ordered YSc0.5In0.5N2 (Pmmm, no. 47) by hybrid DFT (HSE06) => unit-cell edge length a 3.362 angstrom, b 4.720 angstrom, lattice parameter c 6.703 angstrom, D_calc 6.144 g cm⁻³, mean NN distance 2.342 angstrom
selenious anhydride (Pmc21, no. 26), +2% uniaxial strain along [010] by HSE06+D3 => unit-cell edge length a 5.066 angstrom, b 4.591 angstrom, lattice parameter c 7.722 angstrom, D_calc 4.103 g cm⁻³, mean NN distance 1.675 angstrom, minimum first-shell distance around O 1.616 angstrom; vs experimental value: unstrained SeO2 (selenolite, tetragonal, P42/mbc): density = 4.161 g/cm³ (299 K, X-ray diffraction)
VCrPt4 (Pmmm, no. 47), +1.5% uniaxial strain along [010] by DFT (r2SCAN) (remark: doubtful) => unit-cell edge length a 2.760 angstrom, b 3.826 angstrom, lattice parameter c 8.332 angstrom, D_calc 16.67 g cm⁻³, mean NN distance 2.705 angstrom, minimum first-shell distance around Pt 2.678 angstrom
LaGeN2F (Cmcm, no. 63), -1.6% uniaxial strain along [100] by hybrid DFT (HSE06) => unit-cell edge length a 3.651 angstrom, b 11.02 angstrom, lattice parameter c 7.775 angstrom, D_calc 5.491 g cm⁻³, mean NN distance 2.033 angstrom, minimum first-shell distance around F 2.568 angstrom
diamond-structure elemental lead by DFT (r2SCAN) => unit-cell edge length a 6.951 angstrom, D_calc 8.194 g cm⁻³, mean NN distance 3.010 angstrom, mean nearest-neighbour (NN) distance of lead for a coordination number of 4 3.010 angstrom; vs experimental value: Pb (fcc, Fm-3m): density = 11.36 g/cm³
ordered In0.6Ga0.4P0.6Sb0.4 (R3m, no. 160), +3% uniaxial strain along [1-100] by DFT (r2SCAN) => unit-cell edge length a 4.310 angstrom, lattice parameter c 52.17 angstrom, D_calc 4.973 g cm⁻³, mean NN distance 2.534 angstrom, minimum first-shell distance around P 2.367 angstrom, distance from P to its farthest first-shell neighbor 2.607 angstrom
BiSeO (I4/mmm) by DFT (PBEsol) => unit-cell edge length a 3.976 angstrom, lattice parameter c 15.38 angstrom, D_calc 8.304 g cm⁻³, mean NN distance 2.354 angstrom
Sb3AlNAs3 (Cm, no. 8), -3% biaxial strain in the (001) plane by DFT (PBEsol) => unit-cell edge length a 14.83 angstrom, b 3.751 angstrom, lattice parameter c 6.661 angstrom, D_calc 5.656 g cm⁻³, mean NN distance 2.336 angstrom, minimum first-shell distance around Al 1.855 angstrom
Pt2CuAl (I4/mmm, no. 139) by DFT (r2SCAN) => unit-cell edge length a 4.001 angstrom, lattice parameter c 6.876 angstrom, D_calc 14.50 g cm⁻³, mean NN distance 2.638 angstrom
Rh7Al (Fm-3m, no. 225) by DFT (r2SCAN) => unit-cell edge length a 7.588 angstrom, D_calc 11.36 g cm⁻³, mean NN distance 2.683 angstrom
MgZrIrAl (F-43m) by DFT (r2SCAN) => unit-cell edge length a 6.420 angstrom, D_calc 8.403 g cm⁻³, mean NN distance 2.780 angstrom
HfNb5Pd2 (Immm, no. 71), +2% biaxial strain in the (100) plane by DFT (r2SCAN) => unit-cell edge length a 3.426 angstrom, b 4.500 angstrom, lattice parameter c 18.36 angstrom, D_calc 10.04 g cm⁻³, mean NN distance 2.781 angstrom, minimum first-shell distance around Pd 2.751 angstrom
niobium gallium carbide (R3m, no. 160) by DFT (r2SCAN) => unit-cell edge length a 3.114 angstrom, lattice parameter c 20.58 angstrom, D_calc 7.712 g cm⁻³, mean NN distance 2.343 angstrom, shortest Ga nearest-neighbor distance 2.817 angstrom; vs experimental value: Nb2GaC (P63/mmc): density = 7.73 g/cm³ (theoretical density from lattice parameters)
ordered TiS1.25Te0.75 (P3m1, no. 156) by r2SCAN+D3(BJ) => unit-cell edge length a 3.522 angstrom, lattice parameter c 24.90 angstrom, D_calc 4.560 g cm⁻³, mean NN distance 2.532 angstrom, minimum first-shell distance around Te 2.724 angstrom, distance from Te to its farthest first-shell neighbor 2.777 angstrom
omega-phase titanium, +2.4% uniaxial strain along [1-100] by DFT (r2SCAN) => unit-cell edge length a 4.641 angstrom, lattice parameter c 2.817 angstrom, D_calc 4.614 g cm⁻³, mean NN distance 2.696 angstrom, minimum first-shell distance around Ti 2.636 angstrom, distance from Ti to its farthest first-shell neighbor 3.045 angstrom; vs experimental value: unstrained Ti (phase not stated): density = 4.51 g/cm³ (100 K); unstrained Ti (ω, hexagonal, P6/mmm): a = 4.625, c = 2.813 Å (298 K)
GdSiO (C2/m, no. 12), -1% uniaxial strain along [11-20] by DFT (PBEsol) => unit-cell edge length a 6.530 angstrom, b 3.800 angstrom, lattice parameter c 8.631 angstrom, D_calc 6.453 g cm⁻³, mean NN distance 2.299 angstrom, minimum first-shell distance around Si 2.389 angstrom
ErOF (R-3m) by DFT (PBEsol) => unit-cell edge length a 3.756 angstrom, lattice parameter c 18.77 angstrom, D_calc 8.786 g cm⁻³, mean NN distance 2.291 angstrom; vs experimental value: a = 3.782, c = 18.81 Å (rhombohedral, hexagonal axes); ErOF (phase not stated): density = 8.65 g/cm³
CsVS2 (C2/c), -1% uniaxial strain along [010] by DFT (PBEsol) => unit-cell edge length a 7.345 angstrom, b 12.14 angstrom, lattice parameter c 5.539 angstrom, D_calc 3.585 g cm⁻³, mean NN distance 2.554 angstrom, minimum first-shell distance around S 2.220 angstrom
ordered Mg0.5Cd0.5S0.5Se0.5 (R3m, no. 160) by DFT (r2SCAN) => unit-cell edge length a 4.165 angstrom, lattice parameter c 20.52 angstrom, D_calc 4.005 g cm⁻³, mean NN distance 2.529 angstrom, minimum first-shell distance around S 2.499 angstrom, distance from S to its farthest first-shell neighbor 2.549 angstrom
LaAuO2 (R-3m, no. 166), +1.5% biaxial strain in the (0001) plane by hybrid DFT (HSE06) => unit-cell edge length a 3.929 angstrom, lattice parameter c 17.69 angstrom, D_calc 7.750 g cm⁻³, mean NN distance 2.114 angstrom, minimum first-shell distance around Au 1.999 angstrom, distance from Au to its farthest first-shell neighbor 1.999 angstrom
Al5InAs6 (P-31m, no. 162), -1% uniaxial strain along [1-100] by DFT (r2SCAN) => unit-cell edge length a 6.546 angstrom, lattice parameter c 6.075 angstrom, D_calc 5.112 g cm⁻³, mean NN distance 2.630 angstrom, minimum first-shell distance around Al 2.600 angstrom, distance from Al to its farthest first-shell neighbor 2.711 angstrom
ordered Ge0.75Si0.25 (P3m1, no. 156), -1% biaxial strain in the (0001) plane by DFT (r2SCAN) => unit-cell edge length a 3.909 angstrom, lattice parameter c 6.539 angstrom, D_calc 4.721 g cm⁻³, mean NN distance 2.404 angstrom, minimum first-shell distance around Ge 2.395 angstrom, distance from Ge to its farthest first-shell neighbor 2.462 angstrom
SnTiTe4 (P2/m, no. 10), at 1.5 GPa by r2SCAN+D3(BJ) => unit-cell edge length a 6.258 angstrom, b 3.851 angstrom, lattice parameter c 7.186 angstrom, D_calc 6.495 g cm⁻³, mean NN distance 2.789 angstrom, avg. NN distance at the Sn site (6 neighbors) 2.937 angstrom
IrSF (R3m, no. 160) by HSE06+D3 => unit-cell edge length a 3.338 angstrom, lattice parameter c 14.96 angstrom, D_calc 8.398 g cm⁻³, mean NN distance 2.246 angstrom, mean nearest-neighbour (NN) distance of sulfur for a coordination number of 3 2.243 angstrom